{"formula": "amorphous SiO2 of ordinary density, built by bond switching", "case": "one CO molecule, at one cell's lowest site, centred 2.78 Å from the nearest atom of the undisturbed glass, closest contact C to O 2.89 Å, at rest", "xc": "r2SCAN+rVV10", "remark": "the glass is a bond-switching model", "net charge of the molecule from Bader analysis [e]": -0.01, "molecular bond length [Å]": 1.136, "Δr_max of the host atoms [Å]": 0.10, "glass-network distortion energy ΔE_dist [eV]": 0.02}